Computed values

formula & case & method & remark & result \\
\hline
aqueous cleavage of the Si-H bond of Si(SiH3)3-H (a cluster model of silicon) by OH⁻ with N(CH3)4⁺ & associative route in 1 M pre-associated etchant with 3 extra explicit solvent waters & PBE0-D3(BJ)/SMD//B3LYP-D4 & this method missed its lab check & free energy of activation ΔG$_{act}$ (25 °C, max. rise from reactants or any prior minimum) 72.1 kJ mol⁻¹; log10 of the per-bond transition state theory rate in s⁻¹ at 25 °C with 1 M preformed etchant complex 0.2 \\
aqueous cleavage of the Si-B bond of SiH2(OH)-BH3⁻ (a cluster model of boron-doped silicon) by HF2⁻ & direct mechanism with no adduct intermediate, 3 additional explicit waters, etchant concentration 1 mol/L & PBE0-D3(BJ)/SMD//B3LYP-D4 & this method missed its lab check; continuum solvation is poor at so high a charge & free energy of activation ΔG$_{act}$ (25 °C, max. rise from reactants or any prior minimum) 107.8 kJ mol⁻¹; log10 of the Eyring rate constant per bond (s⁻¹) at 25 °C and 1 M etchant -6.1 \\
aqueous cleavage of the Si-N bond of Si(OSi(OH)3)(OH)2-NHSiH3 (a cluster model of nitride with silica on it) by H3PO4 & 3 additional explicit H₂O, etchant at 1 mol L⁻¹, associative reaction path & r2SCAN-D4/SMD//B3LYP-D4 & this method missed its lab check; ωB97M-V's Si-N barriers are far below those from measured etch rates & free energy of activation ΔG$_{act}$ (25 °C, max. rise from reactants or any prior minimum) 19.8 kJ mol⁻¹; log10 of the Eyring rate constant per bond (s⁻¹) at 25 °C and 1 M etchant 9.3 \\
the aqueous cleavage of the Si-O bond of SiF3-OSi(NH2)3 (a cluster model of silicon oxynitride) by F⁻ & 3 further explicit waters, etchant at 1 mol/L, associative path & ωB97M-V/SMD//B3LYP-D4 & this method missed its lab check & free energy of activation ΔG$_{act}$ (25 °C, max. rise from reactants or any prior minimum) 50.1 kJ mol⁻¹; log10 of the Eyring rate constant per bond (s⁻¹) at 25 °C and 1 M etchant 4.0 \\
HF attack on a Si(OSiH$_3$)(OH)$_2$-OSiH$_3$ cluster representing SiO$_2$ with Si–O bond rupture in aqueous medium & no further explicit waters, etchant at 1 mol/L, an alternative to the lowest path found, associative path & ωB97M-V/SMD//B3LYP-D4 & this method missed its lab check & free energy of activation ΔG$_{act}$ (25 °C, max. rise from reactants or any prior minimum) 98.6 kJ mol⁻¹ \\
wet-etch step in which aqueous H$_2$PO$_4$⁻ breaks the Zr-O bond of the ZrO$_2$ cluster model Zr(OH)$_3$-OZr(OH)$_3$ & plus 3 explicit H2O, etchant conc. 1 M, route beginning with attachment of the incoming group to the metal & LC-ωPBE-D3(BJ)/SMD//B3LYP-D4 & this method missed its lab check; the metal has fewer neighbors than in many solids, so may react far more easily than its film; the metal may hold too few waters; ωB97M-V's barriers on metals are below measured ones; forms with a further bridge, which can be much lower, were left out & free energy of activation ΔG$_{act}$ (25 °C, max. rise from reactants or any prior minimum) 52.2 kJ mol⁻¹; log10 of the Eyring rate constant per bond (s⁻¹) at 25 °C and 1 M etchant 3.7 \\
the aqueous cleavage of the Si-Ge bond of SiHF2-GeH3 (a cluster model of SiGe) by F⁻ & 3 further explicit waters, etchant at 1 mol/L, an alternative to the lowest path found, associative path & r2SCAN-D4/SMD//B3LYP-D4 & this method missed its lab check; rough, as a constrained structure stands in for a saddle; ωB97M-V's barriers for Ge and SiGe are far above those from measured etch rates & free energy of activation ΔG$_{act}$ (25 °C, max. rise from reactants or any prior minimum) 43.2 kJ mol⁻¹ \\
the aqueous cleavage of the Ge-S bond of GeH2(OH)-SGeH3 (a cluster model of GeS2) by water & 3 further explicit waters, in pure water, an alternative to the lowest path found, direct path with no adduct & PBE0-D3(BJ)/SMD//B3LYP-D4 & this method missed its lab check & free energy of activation ΔG$_{act}$ (25 °C, max. rise from reactants or any prior minimum) 95.8 kJ mol⁻¹ \\